We ran r²SCAN on a (11-20)-oriented MnPtAl surface (No. 194) and found that its surface energy is 1.77 J/m². When a (131)-oriented Zr₅TiN₆ surface (No. 12) is calculated with r²SCAN, the surface energy is 1.53 J/m². We ran r²SCAN on a (111)-oriented Co₂TiGe surface (No. 225) and found that its surface energy is 2.54 J/m². We ran r2SCAN+U on a (110)-oriented MgFeGaO₄ surface (No. 74) and found that its surface energy is 1.24 J/m².